tetragonal barium titanate in #99, cerium substitutional on barium (Ce(Ba))
functional: DD-RSH-CAM
remark: the perfect host is probably unstable at 0 K
distance from the Ce atom to its nearest neighbour, O (charge +2): 2.18 Å
displacement of the Ce atom from the lattice site (charge +2): 0.60 Å
distance from the Ce atom to its nearest neighbour, O (charge +1): 2.46 Å
displacement of the Ce atom from the lattice site (charge +1): 0.27 Å
distance from the Ce atom to its nearest neighbour, O (charge 0): 2.45 Å
displacement of the Ce atom from the lattice site (charge 0): 0.28 Å